{"formula": "amorphous gallium zinc oxide with an atomic Ga:Zn ratio of 1:5", "case": "Zn atom (bonded to 4 O; 3.06 Å from the defect) at interstitial H (charge -1; as H on metal; nearest metals Zn at 1.7 Å, Ga at 1.8 Å, Zn at 2.2 Å, Zn at 3.0 Å and Zn at 3.1 Å)", "xc": "r2SCAN", "remark": "not checked against measurements; a learned potential made the glass; usually not the lowest form at this charge; without the cell's charged background, about 0.2 eV higher per unit of positive charge; with the core hole its sign may differ", "initial-state chemical shift of the Zn 1s binding energy from its mean in the defect-free film [eV]": -0.03, "initial-state chemical shift of the Zn 1s XPS binding energy from the same atom's defect-free value [eV]": -0.15}
{"formula": "tungsten diselenide", "case": "recoiling Se atom, 2H stacking, CN = 3 (W), 150-atom cell, 0 K, cell parameters from r2SCAN+rVV10, launched in the [-0.18 -0.82 1 0.12] direction, 50° off the nearest bond, miss distance 0.8 Å from the W atom 4.1 Å in front", "xc": "r²SCAN molecular dynamics", "maximum displacement of the primary knock-on atom after a recoil of 6.91 eV [Å]": 1.20, "maximum displacement of the primary knock-on atom after a recoil of 9.95 eV [Å]": 1.52, "maximum displacement of the primary knock-on atom after a recoil of 14.3 eV [Å]": 2.02, "maximum displacement of the primary knock-on atom after a recoil of 17.2 eV [Å]": 2.34, "maximum displacement of the primary knock-on atom after a recoil of 20.6 eV [Å]": 2.61, "maximum displacement of the primary knock-on atom after a recoil of 24.8 eV [Å]": 2.81}
{"formula": "short-circuited metal-insulator-metal stack (metal: Pt(111), insulator: wurtzite Al0.67Sc0.33N(0001))", "case": "8 cation planes thick, ordered alloy with zigzag chains of the rarer cation, fcc Pt strained to fit the film, abrupt single-domain model, with Sc in place of all the outermost cations at its top interface, polarized toward the top interface", "xc": "LDA on r²SCAN+rVV10 geometries", "remark": "not checked against measurements; a band edge may be pinned at the Fermi level", "normal component of the electric field within the film (negative if directed against the polarisation) [MV/cm]": 5.6}
{"formula": "4H-silicon carbide", "case": "Ga_Si–O_i complex, 4H polytype, charge 0, spin 1/2, on the quasi-cubic site of Si, about Cs symmetry, nucleus: C with 1 O at 1.35 Å and 2 Si at 1.81 Å, with the most spin", "xc": "HSE06", "isotropic HFCC for ¹³C [MHz]": 79.8, "dipolar ¹³C hyperfine coupling constant T (A∥ = a_iso + 2T) [MHz]": 66.6, "N↑ − N↓ in the atom's Voronoi cell [electrons]": 0.662, "s-orbital spin population in the atom's PAW sphere [electrons]": 0.023, "spin-up minus spin-down p occupation in the atom's PAW sphere [electrons]": 0.354}
{"formula": "MgZnO2:In (Pmc2₁, No. 26) with In substituting for 3.12% of the Mg (6.6×10²⁰ cm⁻³)", "case": "chemically ordered alloy, periodic neutral impurities, r2SCAN lattice of the undoped host, spin-orbit coupling neglected", "xc": "LAK on r²SCAN geometries", "remark": "the same calculation in HSE06 missed its lab check", "calculated band gap change of the undoped host at the same electron concentration in a jellium background [eV]": -0.004, "increase in the absorption threshold energy on adding the same number of electrons to the undoped host in jellium [eV]": 0.742, "optical effective mass m*_opt of the dopant-free host with as many extra electrons and a uniform neutralizing background [m_e]": 0.440, "bare free-carrier plasmon energy of the impurity-free host with the same number of added electrons in jellium [eV]": 1.44}
{"formula": "amorphous gallium zinc oxide with an atomic Ga:Zn ratio of 2:1", "case": "O atom (neighbours Ga at 1.81 Å (which has 4 O), Ga at 1.81 Å (4 O); 2.63 Å from the defect) at an O vacancy with one H 3.4 Å away (charge +1; as H on metal; the missing O was bonded to 2 Ga and 1 Zn; the metals nearest to the vacant site are Ga at 1.7 Å, Ga at 2.0 Å, Zn at 2.1 Å, Ga at 3.3 Å and Zn at 3.4 Å)", "xc": "HSE06 ΔSCF on r²SCAN geometries", "remark": "not checked against measurements; a learned potential made the glass; without the cell's charged background, about 0.2 eV higher per unit of positive charge", "O 1s XPS binding energy shift vs. the mean over O atoms in the defect-free film [eV]": -0.76}
{"formula": "AlTi2N", "sg": "P6_3/mmc", "case": "migration of the chromium interstitial", "xc": "PBEsol on r²SCAN geometries", "magnetic moment of Cr in the lowest-energy state [μB]": 1.26}
{"formula": "tetragonal hafnia", "case": "La_Hf defect", "xc": "r²SCAN with HSE06 band edges", "remark": "this method missed its lab check", "upper limit of the stable charge-state range [e]": 1, "minimum stable charge state [e]": -2}
{"formula": "2H-MoS2 (P63/mmc) with Re on 4.17% of the Mo sites (7.7×10²⁰ cm⁻³)", "case": "bulk layered crystal, periodic array of neutral dopants, at the undoped r2SCAN+rVV10 lattice, no spin-orbit coupling", "xc": "r²SCAN on r²SCAN+rVV10 geometries", "remark": "the same calculation in HSE06 missed its lab check; the sampled k-points may miss some valleys", "optical effective mass of the conduction electrons [m_e]": 0.701, "bare plasma frequency ω_p [eV]": 1.23}
{"formula": "reaction of H3PO4 with Ga(OH)2(H2O)–PH2 (model compound for GaP) that cleaves the Ga–P linkage in aqueous solution", "case": "with 2 extra explicit water molecules and 1 M etchant, route where the new group first attaches to the metal", "xc": "ωB97M-V/SMD//B3LYP-D4", "remark": "this method missed its lab check; includes the metal's uptake of water; the metal may hold too few waters", "relative electronic energy of the pre-reactive complex (separated reactants set to zero) [kJ/mol]": -89.2, "electronic energy of TS1 (Ga–O bond formation) relative to the isolated reactants [kJ/mol]": -61.1, "electronic energy of INT1 (scissile bond intact, new group other than water bound to the metal) relative to the isolated reactants [kJ/mol]": -108.3, "electronic energy ΔE of the second TS (transfer of 2 H) measured from the separated reactants [kJ/mol]": -30.0, "ΔE_el of INT2 vs. separated reactants (scissile bond intact, new non-aqua ligand on the metal) [kJ/mol]": -83.5, "TS3 electronic energy (Ga-P bond breaks, vs. free reactants) [kJ/mol]": -85.6}
{"formula": "aqueous reaction B(NH2)2(NHB(NH2)2) + H3PO4 → B(NH2)3 + P(O)(OH)2(OB(NH2)2)", "case": "1 M undissociated species in pure water, implicit solvent only", "xc": "r²SCAN-D4/SMD//B3LYP-D4", "remark": "checked against only a few measurements", "Δ_rG(25 °C) [kJ/mol]": -52.1}
{"formula": "the reaction Cu(hfac)2* → Cu(hfac)* + hfac* on Al/Cu-terminated θ-CuAl2(101)", "case": "hfac: hexafluoroacetylacetonate", "xc": "harmonic transition-state theory on RPBE//rev-vdW-DF2", "remark": "a bond is so stretched that an adsorbate may be little more than its pieces; the program warned about an electronic state; it probably has a faster way to split; no saddle was found on the path; further bonds break past the saddle", "log10 of the forward rate constant in s⁻¹ at 200 °C": 11.3, "log10 of the forward rate constant in s⁻¹ at 300 °C": 11.7, "log10 of the forward rate constant in s⁻¹ at 400 °C": 12.0}
{"formula": "amorphous gallium zinc oxide with an atomic Ga:Zn ratio of 1:1", "case": "Ga atom (bonded to 5 O at 1.83 to 2.08 Å), no defects, quench #8", "xc": "HSE06 on r²SCAN geometries", "remark": "such values missed their lab check; a learned potential made the glass", "nuclear quadrupole coupling constant C_Q of ⁷¹Ga [MHz]": -22.3}
{"formula": "amorphous indium zinc oxide with an atomic In:Zn ratio of 1:5", "case": "Zn atom (bonded to 4 O; 3.48 Å from the defect) at an O vacancy holding one H (charge +1; as H on metal; the missing O was bonded to 2 In and 2 Zn; nearest metals Zn at 2.0 Å, Zn at 2.0 Å, In at 2.2 Å, In at 2.9 Å and Zn at 3.2 Å)", "xc": "HSE06 on r²SCAN geometries", "remark": "such values missed their lab check; a learned potential made the glass", "⁶⁷Zn NMR quadrupolar coupling parameter C_Q [MHz]": -15.4}
{"formula": "additional C atom in a-Ru37Ta37N26", "case": "in one cell, at the most stable site, with nearby atoms Ru 2.04, Ta 2.15, Ru 2.17, Ta 2.18, Ta 2.20, Ta 2.29 Å away", "xc": "r2SCAN", "remark": "a learned potential made the glass", "frequency of the lowest of three localized C vibrations with the host held fixed [1/cm]": 480, "intermediate of the three vibrational eigenfrequencies of the C atom in a static host [1/cm]": 640, "vibrational frequency ν_max of C (highest of 3 modes, fixed host) [1/cm]": 673}
{"formula": "the aqueous cleavage of the Si-Si bond of SiF3-Si(SiH3)(GeH3)2 (a cluster model of SiGe) by HF", "case": "3 further explicit waters, etchant at 1 mol/L, associative path", "xc": "LC-ωPBE-D3(BJ)/SMD//B3LYP-D4", "remark": "this method missed its lab check; the change with temperature is unreliable; B3LYP-D4 and ωB97M-V disagree, so the saddle may be misplaced; a lower path may exist", "lg(k/s⁻¹) per bond from Eyring theory at 80 °C and c(etchant) = 1 mol/L": -4.0}